Simulation summary

CaCoZn3 (space group Cmcm); r2SCAN meta-GGA; average Bader charge of Ca 1.34 e; average Bader charge of Co -0.36 e; average Bader charge of Zn -0.33 e
BaIrIn4 (space group Pmma); r2SCAN meta-GGA; unscreened free-electron (Drude) plasma energy 3.34 eV; lowest of the three principal unscreened plasma energies 2.76 eV; energy of the lowest-lying plasmon 11.76 eV; plasmonic quality factor −ε_1/ε_2 at 633 nm 0.16; solar energy absorption of an opaque layer 43 %; light transmittance τ_v of a 10 nm layer 20 %
Ba4Sr2Au (space group C2/m); r2SCAN meta-GGA; enthalpy of formation -0.27 eV/atom
Ga(SeH)Se (space group Pna2_1); r2SCAN meta-GGA; b-axis electron effective mass 0.33 m_e; electron effective mass along a 0.33 m_e; electron effective mass m_e* along the c direction 0.47 m_e
Y4PtSeS2 (space group P2/m); r2SCAN meta-GGA; reflectance at 450 nm 26 %; reflectance at 550 nm 30 %; reflectance at 633 nm 33 %; reflectance at 650 nm 33 %
Mg3RuRh2Ga3 (space group P-62m); r2SCAN meta-GGA; volume per atom 15.5 Å³ per atom
Ti2Be17 (space group R-3m); r2SCAN meta-GGA; optical dielectric constant (real part, 633 nm) -0.07; Im(ε) at 633 nm 18
Hf4C2S (space group R-3m); r2SCAN meta-GGA; mean atoms-in-molecules (AIM) basin volume for Hf 15.1 Å3; mean atoms-in-molecules (AIM) basin volume for C 14.2 Å3; mean atoms-in-molecules (AIM) basin volume for S 20.4 Å3
Ca2Pt4CuSi3 (space group P-4m2); r2SCAN meta-GGA; DOS(E_F) (with SOC) 0.52 per eV per atom; E_coh with spin-orbit coupling 5.17 eV/atom
Tb2TeS2 (space group Immm); r²SCAN+rVV10 shifted to the HSE06 gap (remark: 4f levels left out); computed absorption onset relative to the band gap 0.38 eV; direct absorption onset at α = 10 μm⁻¹ 2.97 eV; α_dir(589 nm) 0.00 per μm; ideal solar conversion efficiency of a 0.5 micron thick PV cell without phonon-assisted absorption 5.1 %
Pm6TeO12 (space group R-3); HSE06 hybrid DFT (remark: 4f levels left out); computed energy gap 4.37 eV
14H-SiC (space group P3m1); r2SCAN meta-GGA; average Bader charge of Si 2.88 e; average Bader charge of C -2.88 e
V5Al2 (space group C2/m); r2SCAN meta-GGA; n(V 3d) per atom summed over filled states 4.0; band center ε_3d − E_F of occupied V states -1.38 eV; n(Al 3p) per atom summed over filled states 2.5; band center ε_3p − E_F of occupied Al states -2.73 eV
Rh4Pt (space group Immm); r2SCAN meta-GGA; n(Rh 4d) per atom summed over filled states 8.1; band center ε_4d − E_F of occupied Rh states -3.06 eV; n(Pt 5d) per atom summed over filled states 8.8; band center ε_5d − E_F of occupied Pt states -3.98 eV
SrNiPaS3 (space group Cmcm); r2SCAN meta-GGA; nearest-neighbour bond length d(Ni–S) 2.28 Å; nearest-neighbour bond length d(Pa–S) 2.72 Å; nearest-neighbour bond length d(Sr–S) 3.00 Å
RbCdNpTe3 (space group P2_1/m); r²SCAN+rVV10; volume per atom 37.8 Å³ per atom